Computed values

[PBE] AlB2-type YB2: density of states within about 0.4 eV of the Fermi level = 0.333 states/eV per atom
[r2SCAN+rVV10] BiLaSr (space group Imm2): density of states within about 0.4 eV of the Fermi level = 0.996 states/eV per atom
[r²SCAN] V3Zr (space group Fm-3m): density of states within about 0.4 eV of the Fermi level = 1.585 states/eV per atom
[r²SCAN] PbBiAu4 (space group F-43m): density of states within about 0.4 eV of the Fermi level = 0.306 states/eV per atom, energy of mixing from Au2Pb and Au2Bi in the Fd-3m structure = -8.023 meV/atom
[optB88-vdW] Pb3La (space group Pm-3m): density of states within about 0.4 eV of the Fermi level = 0.612 states/eV per atom
[WC] Pb2SnLa (space group P4/mmm): density of states within about 0.4 eV of the Fermi level = 0.590 states/eV per atom, shear modulus (Hill average) = 24.89 GPa, Young's modulus (Hill average) = 65.13 GPa, highest zone-centre vibration of the computed cell = 135.7 cm⁻¹, energy of mixing from LaPb3 and LaSn3 in the Pm-3m structure = 6.923 meV/atom, Poisson's ratio (Hill average) = 0.308
[PBE] AlRu2Si (space group P4/mmm), 1/1 superlattice (remark: doubtful): density of states within about 0.4 eV of the Fermi level = 0.427 states/eV per atom
[LDA (VWN)] B2 YIr (space group Pm-3m): density of states within about 0.4 eV of the Fermi level = 0.407 states/eV per atom
[PBE] Bi (space group Im-3m): density of states within about 0.4 eV of the Fermi level = 0.678 states/eV per atom, energy relative to the R-3m structure = 135.3 meV/atom
[PBE] cubic TaC: density of states within about 0.4 eV of the Fermi level = 0.303 states/eV per atom
[rev-vdW-DF2] PtRh (space group P4/mmm): density of states within about 0.4 eV of the Fermi level = 1.626 states/eV per atom, energy of mixing from Pt and Rh in the Fm-3m structure = -23.05 meV/atom
[r²SCAN] PbMgSe2 (space group P4/mmm): density of states within about 0.4 eV of the Fermi level = 0.021 states/eV per atom, energy of mixing from PbSe and MgSe in the Fm-3m structure = 146.9 meV/atom